Simulation summary

| Formula | Symmetry | System | Functional | Remark | Result |
|---|---|---|---|---|---|
| 1T-silicon ditelluride | P-3m1 | [11-20] axis strained uniaxially by +1% | optB88-vdW | without LO-TO splitting | highest Γ-point phonon frequency 289 cm-1 |
| Sn4MgSe5 | R-3m | +0.5% equibiaxial strain in (0001) | PET-OMat-S (machine-learned potential) | without LO-TO splitting | highest Γ-point phonon frequency 226 cm-1 |
| InAuZr | F-43m | - | evGW@r²SCAN | - | calculated band gap 0.64 eV |
| Cd4S2SeTe | R3m | [1-100] axis strained by +1.5%, remaining dimensions unchanged | mBJ | - | calculated band gap 1.14 eV |
| SnNbSSe3 | P3m1 | - | r²SCAN+D3(BJ) | - | D(E) averaged from about 0.2 eV below to about 0.2 eV above EF 0.416 states/eV per atom |
| Ag3Cu5 | Amm2 | - | r²SCAN+rVV10+SOC | - | D(E) averaged from about 0.2 eV below to about 0.2 eV above EF 0.310 states/eV per atom |
| Ga2InN3 | P3m1 | - | SCAN0 | - | calculated band gap 2.61 eV |
| WNb2B6 | R-3m | in the unit cell of Mo2WB6 | PBEsol+DMFT | - | largest long-lived d-shell local moment in the paramagnetic state 0.079 Bohr magnetons; largest instantaneous d-shell magnetic moment 1.675 Bohr magnetons; quasiparticle mass renormalisation 1.037 |
| SrSc2O4 | Ama2 | - | DFT (PBEsol) | - | atomic volume 16.7 Å^3/atom |
| Cu4HgHf | F-43m | - | hybrid DFT (HSE06) | - | atomic volume 14.4 Å^3/atom |
| Sn2Ge5Si | P3m1 | - | DFT (PBEsol) | - | atomic volume 25.3 Å^3/atom |
| H4CrO2Br2 | C2/m | - | PBEsol+U | - | calculated band gap 2.11 eV |
| TaVCu6Zn4 | I4/mmm | - | r²SCAN+SOC | - | atomic volume 12.8 Å^3/atom |
| zircon-type bismuth vanadium tetraoxide | - | +0.8% equibiaxial strain in (001) | DFT (PBEsol) | - | E(ε) − E(0) 1.029 meV/atom; mean in-plane stress (negative in compression) 1.417 GPa |
| SnSi5 | P3m1 | (0001) in-plane biaxial strain of +3%, no out-of-plane cell relaxation | optB88-vdW | doubtful: the gap is so narrow that the bands may be crossed or inverted | calculated band gap 0.09 eV |
| BiPb2SbSe5 | Cm | - | DFT (r2SCAN) | - | calculated Eg (direct) 0.841 eV |
| NbAsS | Immm | [001] axis strained uniaxially by +1.5% | DFT (PBEsol) | - | unit cell dimension a 3.446 angstrom; length of lattice vector b 4.947 angstrom; unit cell dimension c 12.04 angstrom; mass density 6.468 g/cc; average nearest-neighbor distance 2.506 angstrom; minimum distance from S to its nearest neighbors 2.552 angstrom |
| ε-indium(II) selenide | - | [0001] axis strained uniaxially by +1.6% | HSE06+D3 | - | atomic volume 30.5 Å^3/atom |
| WTa2Ti | Immm | - | PET-OMAD-S (machine-learned potential) | - | highest Gamma-point phonon wavenumber of the calculated cell 220.2 cm-1 |
| PdZr6Sb | Pm-3 | - | DFT (r2SCAN) | - | electrical resistivity at 300 K 66.0 μΩ cm |
| CuPt4 | I4/m | - | hybrid DFT (HSE06) | - | calculated band gap 0.00 eV |
| W2InLuO8 | P-3m1 | - | hybrid DFT (HSE06) | - | mass density 5.499 g/cc; average nearest-neighbor distance 1.912 angstrom; unit cell dimension a 5.987 angstrom; unit cell dimension c 7.640 angstrom; mean distance d_avg of the 6 nearest atoms from the Lu site 2.210 angstrom |
| vacancy-ordered double perovskite Cs2TeBr6 | Fm-3m | on the lattice of Cs2TeCl6 | hybrid DFT (HSE06) | - | calculated Eg (direct) 2.832 eV |
| Cr2CaAs2 | P-3m1 | - | MS-B86bl | not the ground state | total magnetic moment per atom 1.60 μB/atom |